Computed values

an isolated Cu adatom on Cu(100) with 0.25 ML of Ga substituted into the surface layer was studied in r²SCAN+rVV10 (remark: the added element's arrangement is assumed), where its exchange-reaction energy with a surface atom equals -0.165 eV.